Q: What does r²SCAN+rVV10 give for the band of the rock of CH2 bonded to C and Si (mixed with the symmetric Si-O stretch of O bonded to C and Si; 2 modes per cell) at the reacting site after the step Si-H* + Si(nPr)(OMe)3 → Si-Si(nPr)(OMe)2* + MeOH on H-passivated Si(100)-2×1 surface made up of H–Si–Si–H dimers (1.2 nm² cell) (remark: not checked against measurements; this method's intensities are noisy on Si and Ge, and weak ones by twofold or more; the product may have lower forms)?
A: The infrared intensity (per cell, field normal to the surface) is 36 km/mol.

Q: What does r²SCAN + Landauer transport give for Co substituting for Al at the (101)[010] symmetric tilt grain boundary in θ-CuAl₂ (4.34 solute atoms per nm²) (remark: this method missed its lab check on pure metals' clean boundaries; a lower structure of the clean boundary exists; what a magnetic solute adds depends strongly on the functional; the functionals differ on the solute's moment; may not be converged)?
A: The specific resistance of one spin channel alone (spin up) is 1.54 fΩ m² and the specific resistance of one spin channel alone (spin down) is 2.36 fΩ m².

Q: What does transition-state theory on optB88-vdW//r²SCAN+rVV10 give for MoO2Cl2 adsorbed on a full inhibitor layer of tris(dimethylamino)(methyl)silane (bound by SiMe(NMe2)3 + H* → SiC5H15N2* + C2H7N; 1.4 per nm²) on amorphous SiO₂ surface with an OH density of 4.1 nm⁻² (1.45 nm² cell, gas at 10 Pa) (remark: not checked against measurements; one patch of a glass that a learned potential made; the slab has a lower form; with estimated vibrations)?
A: The log10 of the equilibrium fractional coverage by the intact molecule, ignoring reactions (400 °C) is -8.9.

Task: estimate the B2GP-PLYP-D3(BJ)//ωB97X-D3(BJ) result for the gas-phase ion-pair formation e⁻ + Ru(C2H4)(CO)3 → Ru(CO)3⁻ + C2H4⁺ + e⁻ (remark: not checked against measurements).
Answer: thermochemical threshold energy at 0 K 9.89 eV